Within binary-encounter-Bethe (BEB) theory on Hartree-Fock orbitals with an ωB97M-V threshold, gaseous MoOClI (name: chloroiodooxomolybdenum) (remark: not checked against measurements; its ionization threshold is unsure; Hartree-Fock's electronic state may differ from DFT's) is found to have an electron collisional ionisation rate coefficient in a Maxwellian plasma with kT_e = 2 eV of 3.8e-16 m³/s, an electron collisional ionisation rate coefficient in a Maxwellian plasma with kT_e = 3 eV of 3.1e-15 m³/s, an electron collisional ionisation rate coefficient in a Maxwellian plasma with kT_e = 5 eV of 2e-14 m³/s and an electron collisional ionisation rate coefficient in a Maxwellian plasma with kT_e = 10 eV of 9.7e-14 m³/s.
SiCl₂N(CH₃)₂(a) → N(CH₃)₂(a) + SiCl₂(a) on the (110) face of CsCl-prototype RuSi terminated by both Ru and Si was studied in optB88-vdW//rev-vdW-DF2 (remark: the same calculation in rev-vdW-DF2 missed its lab check), where its forward activation barrier from the adsorbed reactant equals 0.88 eV.
One Kr atom in a-Si₄O₅N₂ (most stable site in a single supercell, center 3.15 Å from the nearest unperturbed host atom, shortest guest–host distance d(Kr–O) = 3.20 Å) was studied in r²SCAN+rVV10 (remark: not checked against measurements; a learned potential made the glass), where its binding energy of the dissolved species in the host (free gas as zero, negative if bound) equals -0.28 eV and its solution-energy zero-point correction ΔE_ZPE equals 0.01 eV.
the cleavage of the Si–O bond by aqueous NH₂O⁻ in the Si(OSiH₃)(OH)₂-OSiH₃ cluster model of SiO₂ (3 added explicit waters, c(etchant) = 1 mol/L, along the associative path) was studied in ωB97M-V/SMD//B3LYP-D4 (remark: this method missed its lab check), where its electronic energy of the pre-reaction complex with respect to the separated reactants equals -102.9 kJ mol⁻¹, its electronic energy of the first transition state (Si-O bond formation) relative to the separated reactants equals -53.5 kJ mol⁻¹, its ΔEel(separated reactants → intermediate adduct) equals -88.3 kJ mol⁻¹, its electronic energy change from the isolated reactants to transition state 2 (Si-O bond dissociation) equals -46.2 kJ mol⁻¹ and its ΔE_elec of the product complex vs. separated reactants equals -82.7 kJ mol⁻¹.
Within HSE06//r²SCAN+rVV10, the removal of one surface atom as AlCl3(g) on (0001) surface of α-Al₂O₃ with 15.3 HCl per nm² adsorbed on the clean surface (1.37 nm^2 surface supercell) (remark: not checked against measurements; a rebuilt layer, which a real surface needn't reach; an upper bound) is found to have an energy cost of removal at the easiest site found, with any ligands abstracted from the surface of 0.02 eV.
A Zn atom (neighbours O at 1.90, 1.93 and 1.99 Å; H at 1.72 Å; nearest metal Zn at 3.17 Å; 1.72 Å from the defect) at interstitial H (charge 0; as H on metal; nearest metals Zn at 1.7 Å, Zn at 1.8 Å, Ga at 2.9 Å, In at 3.0 Å and Zn at 3.1 Å) in amorphous multicomponent oxide with In, Ga and Zn cations in a mole ratio of 5:1:6 was studied in LAK on r²SCAN geometries (remark: a learned potential made the glass; the structure isn't a minimum in HSE06; this form is never the stable one in HSE06), where its s-like net spin within the atom's PAW radius equals -0.007 electrons, its p-projected spin density integrated over the atomic PAW sphere equals 0.014 electrons and its atomic d spin population ρd within the PAW radius equals 0.048 electrons.
Within r²SCAN + T-matrix and Boltzmann transport, Sn on Al's site in wurtzite AlN (P63mc) (charge +1, no free-carrier scattering, 1e20 defects/cm³, averaged over directions) (remark: this method missed its lab check on dopants that give free carriers; the defect's scattering is probably a little low) is found to have a phononic thermal conductivity kph at 200 K of 187 W m-1 K-1, a phononic thermal conductivity kph at 400 K of 109 W m-1 K-1 and a phononic thermal conductivity kph at 600 K of 78.3 W m-1 K-1.
Within optB88-vdW//rev-vdW-DF2, the elementary step Si(CH₃)₃* + * → Si(CH₃)₂* + CH₃* on Ni(111) (remark: the same calculation in rev-vdW-DF2 missed its lab check) is found to have a forward activation barrier from the adsorbed reactant of 0.38 eV.
tetragonal SnO₂ (P42/mnm) doped with 5.7×10²⁰ cm⁻³ Ge (2.08% of the Sn sites) (regularly spaced neutral dopants, constrained to the pristine r2SCAN cell, no SO coupling) was studied in LAK on r²SCAN geometries (remark: not checked against measurements), where its scattering potential of the dopant for conduction electrons (product of cell volume and r.m.s. matrix element, wave vector change 0.57 Å⁻¹, 1.07 eV from the band edge) equals 8 eV Å³.
the dication [In(C₂H₇NO)(OH)(H₂O)₃]²⁺ in water (distorted octahedral, singlet, ligand bound by 1 alcohol OH and 1 amine N, protonated at coordinated alcohol O; ligand, in any protonation state: ethanolamine) was studied in ωB97M-V/SMD//B3LYP-D4 with no outer waters, where its highest occupied MO energy equals -10.947 eV, its ε_LUMO (orbital may be diffuse) equals 0.039 eV, its continuum solvation free energy ΔG_solv equals -947.6 kJ mol⁻¹ and its dipole moment relative to the centre of mass equals 11.38 D.
Within LAK on r²SCAN geometries, an O atom (bonded to 2 In, 1 Ga and 1 Zn; 2.76 Å from the defect) at an O vacancy holding one H (charge -1; as H on metal; the missing O was bonded to 2 In and 1 Zn; nearest metals In at 2.0 Å, Zn at 2.3 Å, In at 2.5 Å, Ga at 2.8 Å and Ga at 3.4 Å) in amorphous multicomponent oxide with In, Ga and Zn cations in a mole ratio of 3:2:1 (remark: such values missed their lab check; a learned potential made the glass; it may ionize in a larger cell; metals trap two of the electrons, and in HSE06 such forms are almost never as stable as charge +1) is found to have a nuclear quadrupole coupling constant C_Q of ¹⁷O of 1.59 MHz.
An O atom (bonded to 1 In, 2 Ga and 1 Zn; 2.88 Å from the defect) at an O vacancy holding one H (charge +1; as H on metal; the missing O was bonded to 1 In, 1 Ga and 1 Zn; nearest metals Zn at 2.0 Å, Ga at 2.0 Å, In at 2.5 Å, Ga at 2.7 Å and Ga at 3.1 Å) in amorphous InGaZnO₄ was studied in r2SCAN meta-GGA (remark: not checked against measurements; a learned potential made the glass; without the cell's charged background, about 0.2 eV higher per unit of positive charge; with the core hole its sign may differ), where its O 1s binding energy shift in the initial-state approximation, relative to the O mean in the pristine film equals -0.02 eV and its O 1s binding energy shift without final-state effects, relative to the same atom in the absence of the defect equals 0.05 eV.